Computed values

* PtIn5 [I4/mcm], (100) surface, 7.0 Å film: rev-vdW-DF2 (remark: doubtful: it includes the strain energy of another functional's geometry) E_surf 0.61 J m-2